Calculated properties

| compound | space group | case | theory | nearest-neighbour distance d_NN of S (neighbour: O), charge +4 [Å] | displacement of S from the lattice site in charge state +4 [Å] | nearest-neighbour distance d_NN of S (neighbour: O), charge +2 [Å] | displacement of S from the lattice site in charge state +2 [Å] | nearest-neighbour distance d_NN of S (neighbour: Zn), charge 0 [Å] | displacement of S from the lattice site in charge state 0 [Å] |
|---|---|---|---|---|---|---|---|---|---|
| MgZnO2 | Pmc21 | S on O's site, an ordered alloy, on the 2a site with 2 Mg + 2 Zn neighbours at a mean 1.98 Å | DD-RSH-CAM | 1.58 | 1.67 | 1.68 | 0.48 | 2.25 | 0.02 |